TS of the ligand exchange ReF₆(g) + SiH₂Cl₂(g) → ReHF₅(g) + SiHCl₂F(g), doublet path by ωB97X-D3(BJ) -> length of the forming Si–F bond 2.21 angstrom, Mayer bond order of the developing silicon–fluorine bond 0.24
bimolecular gas-phase exchange SiHCl₃ + SiF₄ → SiHCl₂F + SiClF₃ by ωB97X-D3(BJ) -> r_Si–F (new bond in product 1) 1.59 angstrom, Mayer bond order of the new Si-F bond in the first product 1.15, q_Si (Hirshfeld, product 1) 0.43 e, r_Si–Cl (new bond in product 2) 2.00 angstrom, MBO of the newly formed Si–Cl bond in product 2 1.28, charge on the silicon centre in the second product by Hirshfeld partitioning 0.59 e
the transition state of the gas-phase ligand exchange PtF6 + SiH2Cl2 → PtClF5 + SiH2ClF, triplet path, step 2 of 2 by ωB97X-D3(BJ) -> Si–F distance (bond formed in the reaction) 1.64 angstrom, Si-F Mayer bond order (bond formed by the reaction) 0.91
the gas-phase protolysis SiF4 + CH3C(O)OH → SiF3OC(CH3)(O) + HF by ωB97X-D3(BJ) -> d(Si-F) for the reacting bond of reactant 1 1.57 angstrom, Si-F Mayer BO (reacting bond, reactant 1) 1.20, Hirshfeld charge of Si in the first reactant 0.69 e, length of the reacting H–O bond in the second reactant 0.97 angstrom, MBO(H–O) for the reacting bond in the second reactant 0.95
the gas-phase abstraction SiF4 + GeH3 → SiF3 + GeH3F by ωB97X-D3(BJ) -> d(Si-F) for the reacting bond of reactant 1 1.57 angstrom, Si-F Mayer BO (reacting bond, reactant 1) 1.20, Hirshfeld charge of Si in the first reactant 0.69 e
third transition state in the aqueous cleavage of the Si-F bond of Si(OH)3-F by water, 4 further explicit waters, in pure water, associative path; at this point: Si-F breaks by B3LYP-D4/C-PCM -> internuclear distance of the scissile Si–F bond to the leaving group 2.260 angstrom, imag. freq. (abs. value) 181 cm^-1
TS of the ligand exchange AlF₃(g) + SiCl(CH₃)₃(g) → AlClF₂(g) + SiF(CH₃)₃(g), singlet path by ωB97X-D3(BJ) -> length of the forming Si–F bond 2.02 angstrom, Mayer bond order of the developing silicon–fluorine bond 0.40